When Cu<sub>2</sub>Ge (P-62m) is calculated with r2SCAN+rVV10 (remark: doubtful: it includes the strain energy of another functional's geometry), the total energy with respect to the Fm-3m structure is 27.72 meV/atom.

We ran r2SCAN-L on Ag<sub>3</sub>Pt (Pm-3m) (under +2.4% shear between [001] and [110]) and found that its theoretical band gap E<sub>g</sub> is 0.00 eV.

When C<sub>3</sub>H<sub>6</sub>N<sub>8</sub> (P-1) (under 1 GPa) is calculated with r2SCAN+D3(BJ) (remark: without LO-TO splitting), the ω<sub>max</sub>(Γ) is 3518 cm⁻¹.

We ran rSCAN on Zn<sub>3</sub>BeTeS<sub>3</sub> (Imm2) (Cm ordering, 42% unlike pairs) and found that its CBM effective mass is 0.24 m_0.

When FeCo2Ni9 (P4/mmm) (at 8 GPa) is calculated with DFT (LDA), the density of states N(E) averaged over approximately E<sub>F</sub> ± 0.4 eV is 1.232 states/eV per atom, the spin polarisation near the Fermi level is -62.23 %, the maximum local spin moment is 2.644 μB, the magnetocrystalline anisotropy per atom (positive favours an easy axis over an easy plane) is -0.018 meV/atom, the volumetric magnetocrystalline anisotropy K<sub>mc</sub> (positive for easy axis, negative for easy plane) is -0.298 MJ/m³ and the m<sub>L</sub> (most magnetic element) is 0.056 μB.

When InSb<sub>3</sub>S<sub>2</sub>Te<sub>4</sub> (Pm) is calculated with rev-vdW-DF2, the formation energy per atom is -0.20 eV atom⁻¹.

We ran AM05 on Mn2IrRh2PtAl2 (P-4m2) and found that its net magnetic moment μ is 1.11 Bohr magnetons per atom.

When Al<sub>4</sub>CuNi<sub>5</sub> (P4/mmm) is calculated with hybrid DFT (HSE06), the average volume per atom is 11.6 Å³/atom.

When Ge<sub>2</sub>H<sub>6</sub>O<sub>2</sub>S (Cmcm) is calculated with rVV10, the average volume per atom is 13.7 Å³/atom.

We ran HSEsol on Zn<sub>2</sub>SO<sub>4</sub> (P2/c) and found that its theoretical band gap E<sub>g</sub> is 3.56 eV.

We ran evGW0@r2SCAN on GaIn<sub>6</sub>P<sub>7</sub> (R3) and found that its theoretical E<sub>g</sub>^dir is 1.531 eV.

When Fe9CoPt2 (C2/m) (+3% biaxial strain in the (001) plane) is calculated with DFT (PBEsol), the largest Fe–ligand distance in the first coordination shell is 3.078 Å and the strain component in the direction normal to (001) is -2.338 %.